Calculated properties

| compound | space group | system | theory | result |
|---|---|---|---|---|
| cubic perovskite CsCdF₃ | - | -2.4% (001) biaxial strain, out-of-plane dimension fixed | DFT-PBEsol | average nearest-neighbor distance ⟨dNN⟩ 2.366 angstrom; shortest Cd–X distance (X in the first shell) 2.175 angstrom; longest center-to-vertex distance in the Cd coordination polyhedron 2.229 angstrom |
| ordered Mg₀.₅Zn₀.₅O | P3m1, #156 | biaxially strained by -2% in the (0001) plane | MACE-MPA-0 (machine-learned potential) | atomic volume 12.0 Å3/atom |